Calculated properties

the reaction CH3CHO* → CH3CO* + H* on Al-terminated NiAl(100)
functional: r²SCAN+rVV10//rev-vdW-DF2
remark: not checked against measurements
ΔE_rxn (species adsorbed separately): -0.27 eV

SiHCl2* → SiCl2* + H* on Rh(100)
functional: optB88-vdW//rev-vdW-DF2
remark: not checked against measurements
ΔE_rxn (species adsorbed separately): -0.72 eV

decomposition of adsorbed Ru(CH3C(CH)C(CH2)CH3)(CO)3 to adsorbed Ru(CO)3 and CH3C(CH)C(CH2)CH3 species on the Al/Ru-terminated (110) surface of RuAl
functional: rev-vdW-DF2
remark: this method puts whole depositions too far uphill
ΔE_rxn (species adsorbed separately): -0.28 eV

splitting of CH3NH2* into CH3* and NH2* on the Ni2Al3(10-11) surface with aluminum as the outermost layer
functional: optB88-vdW//rev-vdW-DF2
remark: not checked against measurements
ΔE_rxn (species adsorbed separately): -1.63 eV

reaction Ir(C2H4)2(Cp)* + O* → Ir(cyclo[CCHCHCHCH])(C2H4)2* + OH* on Ir(211)
functional: rev-vdW-DF2
remark: this method puts whole depositions too far uphill; an adsorbate's ring lies on the surface, and has nearly left its metal
ΔE_rxn (species adsorbed separately): -0.45 eV

α-cristobalite SiO2(101) with 4.9 single Si-OH groups per nm², etch step (*NH)(*O)2SiF + HF(g) + NH3(g) → (*O)2SiF2···*NH2 + NH3(g) (HF adding across the Si-N back bond, with NH3 as the proton's relay; NH in place of one of the site's O neighbours), 1.63 nm² slab cell
functional: r²SCAN+rVV10
remark: not checked against measurements
ΔE_rxn (separated reactants → separated products): -0.62 eV
reaction energy to the adsorbed products, referenced to the separated reactants, excluding desorption: -1.26 eV
desorption energy (E_des) of the gas-phase product: 0.64 eV

the reaction Mo(PF3)6* → Mo(PF3)5* + PF3* on Mo/N-terminated β-Mo2N(001)
functional: RPBE//rev-vdW-DF2
remark: this method puts whole depositions too far uphill
ΔE_rxn (species adsorbed separately): -0.69 eV

bond scission in SiCl2N(CH3)2* to give N(CH3)2* and SiCl2* on NiSi(010) with a mixed Ni–Si termination (axis convention b < a < c)
functional: rev-vdW-DF2
remark: not checked against measurements
ΔE_rxn (species adsorbed separately): -0.32 eV